{"formula": "gas-phase reaction Ti(tBu)(OMe)3 → Ti(OMe)3 + tBu", "xc": "ωB97M-V//PBE0-D3(BJ)", "remark": "unsure, as CCSD(T) disagrees", "ΔG (500 K, 1 bar) [kJ/mol]": 87, "ΔG (700 K, 1 bar) [kJ/mol]": 44}